Simulation summary

HISS run on extra O atom at an interstitial site near the amorphous Al2O3/amorphous InGa3Zn2O8 interface, 2.9 Å into the amorphous Al2O3 from interface 2, bonded to 4 Al at charge +2, bonded to 3 Al at charge -2, Fermi level at the VBM of amorphous InGa3Zn2O8, against O2 molecules (remark: one site in one model; the defect moves or rebonds away from this site; its depth differs with its charge; not checked against measurements) finished: formation energy, charge state -1 = 3.71 eV
optB88-vdW//rev-vdW-DF2 run on CHOH adsorbed on Ir(100) (remark: the same calculation in rev-vdW-DF2 missed its lab check) finished: reaction energy to form it from the gases CH4, H2O and H2 = 0.67 eV
HSE06 (relaxed in HSE06) run on oxygen interstitial defect in a-In-Ga-O, In/Ga = 3/1, site whose q = 0 relaxed structure is a peroxide, cation distances 2.07 Å (Ga), 2.25 Å (In) and 2.61 Å (In) for one O, 2.05 and 2.19 Å (both In) for the other, n-type limit with EF at the CBM, ½O2 reservoir (remark: a learned potential made the glass; not checked against measurements, and a related check on crystals missed; one site in one model; includes a lasting rearrangement of the glass) finished: formation energy of the defect in the -2 charge state = -0.15 eV
HSE06 run on a Ga vacancy near the interface of pseudomorphic Al0.5Ga0.5N on GaN(0001), 1.0 Å into the Al0.5Ga0.5N from interface 2, the N face, (000-1), of GaN against Al0.5Ga0.5N, at a site bonded to 4 N, Fermi level at the VBM of GaN, against α-Ga (remark: one site in one model; the defect moves or rebonds away from this site; a hybrid's energy for a metal is a doubtful reference; not checked against measurements) finished: formation energy, charge state +4 = 6.04 eV, formation energy, charge state +3 = 6.00 eV, formation energy, charge state +2 = 6.95 eV
RPBE//rev-vdW-DF2 run on SiBr2CH3/MoSi2(110) (tetragonal phase, Mo/Si-terminated) (remark: the same calculation in rev-vdW-DF2 missed its lab check) finished: E_f (vs. CH4(g), SiH4(g), HBr(g), H2(g)) = -1.88 eV
RPBE//rev-vdW-DF2 run on COOH on EtCp-precovered Rh(111) (1.9 EtCp/nm²), surface cell area 1.57 nm² (remark: the same calculation in rev-vdW-DF2 missed its lab check on clean surfaces) finished: reaction energy to form it from the gases H2O, CH4 and H2 = 2.04 eV
HSE06 run on hydrogen interstitial (H_i) in a-In-Al-Zn-O with In:Al:Zn = 3:1:2, mean over 7 sites with 1 In + 1 Zn around the site, Fermi level at the conduction band minimum, against ½H2 (remark: a learned potential made the glass; not checked against measurements) finished: DFE in charge state -1 (hydride only in charge state -1) = 1.07 eV
DD-PBE0 run on substitutional hydrogen on an oxygen site, H_O, in amorphous indium silicon zinc oxide (In:Si:Zn = 3:1:2), site-averaged, EF at the CBM, relative to ½O2 and ½H2 (remark: a learned potential made the glass; not checked against measurements; some of its traps are shallow in r2SCAN, and may ionise in a larger cell; at some sites another trap is over 1 eV lower) finished: formation energy of the defect in the -1 charge state = 3.82 eV
HISS run on missing O atom near the interface of an Al2O3 film on In0.5Ga0.5As(110), 4.2 Å into the amorphous Al2O3 from interface 2, the lower (110) face of In0.5Ga0.5As against Al2O3, at a site bonded to 3 Al, Fermi level at the VBM of In0.5Ga0.5As, against O2 molecules (remark: one site in one model; not checked against measurements) finished: formation energy, charge state +1 = 6.52 eV, formation energy, charge state 0 = 6.96 eV
rev-vdW-DF2 run on atomic O adsorbed on Si-terminated tetragonal WSi2(112) precovered with 14.5 O per nm², 1.24 nm² cell (remark: this method missed its lab check on clean surfaces; the surface itself rearranges; the layer rearranges into a higher form than its reference, and a lower one may exist; the layer has a lower arrangement that the search missed; may include a further rebuilding of the surface) finished: E_form using H2O gas and H2 gas as references = -1.35 eV, ΔE_ads relative to the clean surface (positive = weaker adsorption) = -0.40 eV
rev-vdW-DF2 run on Al(CH3CH(CH2)CH3)(dmap) adsorbed on Al-terminated NiAl(100), dmap: 1-dimethylamino-2-propoxide (remark: this method missed its lab check) finished: formation energy referenced to solid Al and gas-phase CH4, H2O, NH3 and H2 = 3.37 eV
r²SCAN run on O vacancy near the SiO2/Si0.75Ge0.25(110) interface, Si0.75Ge0.25 coherently strained to Si, 2.6 Å deep in amorphous SiO2 from interface 2, site coordinated to 2 Si, EF = 0 measured from the Si0.75Ge0.25 VBM, molecular O2 reference (remark: one site in one model; the carrier is trapped on other atoms nearby; its rebonding leaves an atom further out short of a bond; not checked against measurements) finished: formation energy, charge state +1 = 6.62 eV
r²SCAN run on an O vacancy in amorphous Ga-Sn-Zn oxide (Ga:Sn:Zn = 1:2:4), mean over sites, Fermi level at the conduction band minimum, against ½O2 (remark: a learned potential made the glass; not checked against measurements; some of its traps are shallow in r2SCAN, and may ionise in a larger cell) finished: formation energy of the defect in the 0 charge state = 3.57 eV
r²SCAN run on interstitial oxygen near the interface between GeO2 and Ge(001), 3.8 Å into the Ge from interface 1, bonded to 2 Ge at charge 0, Fermi level at the VBM of Ge, against O2 molecules (remark: one site in one model; not converged with the cell's size; not checked against measurements) finished: formation energy, charge state 0 = -1.83 eV
RPBE//rev-vdW-DF2 run on SiHCl2 adsorbed on Si-terminated Mo3Si(110) precovered with 17.7 Mo per nm², 1.35 nm² cell (remark: the same calculation in rev-vdW-DF2 missed its lab check on clean surfaces; an adsorbed state may be short-lived) finished: reaction energy to form it from the gases HCl, SiH4 and H2 = -3.28 eV, ΔE_ads relative to the clean surface (positive = weaker adsorption) = -1.26 eV
RPBE//rev-vdW-DF2 run on SiCl2N(CH3)2 adsorbed on Ti5Si3(0001) exposing both Si and Ti atoms (remark: the same calculation in rev-vdW-DF2 missed its lab check; the program warned about an electronic state) finished: formation energy against CH4(g), NH3(g), SiH4(g), HCl(g) and H2(g) = -1.06 eV
rev-vdW-DF2 run on Zr(cyclo[C(CH2)CHCHCHCH])(CH3O)(MeCp)(CH3) adsorbed on Si-terminated ZrSi2(021) (axes c < a < b) (remark: this method missed its lab check) finished: formation energy referenced to solid Zr and gas-phase CH4, H2O and H2 = 10.25 eV
rev-vdW-DF2 run on CHOH adsorbate on Ru(0001) predosed with 1.3 dmbd per square nanometre, 1.59 nm² cell, dmbd: 2,3-dimethylbutadiene (remark: this method missed its lab check on clean surfaces; an adsorbed state may be short-lived) finished: reaction energy to form it from the gases CH4, H2O and H2 = 1.22 eV
HISS run on Ga-site Hf near the a-HfO2/a-InGaZnO4 interface, 2.2 Å into the amorphous InGaZnO4 from interface 1, at a site bonded to 5 O, Fermi level at the VBM of amorphous InGaZnO4, against hcp Hf and α-Ga (remark: one site in one model; a hybrid's energy for a metal is a doubtful reference; not checked against measurements) finished: formation energy, charge state +1 = -7.99 eV
r²SCAN run on single oxygen vacancy near the interface between (100)-oriented orthorhombic HfO2 and the amorphous SiO2 beneath it, 1.8 Å into the orthorhombic HfO2 from interface 2, at a site bonded to 3 Hf, Fermi level at the VBM of orthorhombic HfO2, against O2 molecules (remark: one site in one model; not converged with the cell's size; not checked against measurements) finished: formation energy, charge state +2 = 0.50 eV, formation energy, charge state +1 = 3.66 eV, formation energy, charge state 0 = 6.95 eV, formation energy, charge state -1 = 11.28 eV
HISS run on extra Ag atom at an interstitial site near the amorphous HfO2/amorphous InGaZn4O7 interface, 3.7 Å into the amorphous InGaZn4O7 from interface 2, bonded to 4 O at charge +5, bonded to 3 O + 3 Zn at charge +1, Fermi level at the VBM of amorphous InGaZn4O7, against fcc Ag (remark: one site in one model; includes a wider rearrangement of the stack; the defect moves or rebonds away from this site; its depth differs with its charge; a hybrid's energy for a metal is a doubtful reference; not checked against measurements) finished: formation energy, charge state +4 = -5.87 eV, formation energy, charge state +3 = -4.77 eV, formation energy, charge state +2 = -2.69 eV
RPBE//rev-vdW-DF2 run on O-precovered Mo(110) (8.0 O per nm²) with adsorbed CH2CHCCH2, surface cell area 1.12 nm² (remark: the same calculation in rev-vdW-DF2 missed its lab check on clean surfaces; the layer rearranges into a higher form than its reference, and a lower one may exist) finished: E_form using CH4 gas and H2 gas as references = 4.82 eV, ΔE_ads relative to the clean surface (positive = weaker adsorption) = 1.20 eV
optB86b-vdW on r²SCAN geometries run on Al3Ni2 [#164], neutral aluminum vacancy (V_{Al}), rich limits from the elemental reference phases or the onset of spontaneous vacancy formation, neglecting secondary compound phases (remark: not checked against measurements) finished: E_f (Ni-rich) = 1.93 eV, E_f (Al-rich) = 2.96 eV
r²SCAN run on oxygen interstitial (O_i) in a-In-Ga-Zn-O with In:Ga:Zn = 2:1:1, site whose q = 0 relaxed structure is a peroxide, cation distances 2.05 Å (Ga), 2.49 Å (In) and 2.60 Å (In) for one O, 2.15 and 2.21 Å (both In) for the other, n-type limit with EF at the CBM, ½O2 reservoir (remark: a learned potential made the glass; not checked against measurements, and a related check on crystals missed; a single hole may be bound too weakly; one site in one model; a lower form of another sort isn't counted) finished: formation energy of the defect in the -1 charge state = 0.46 eV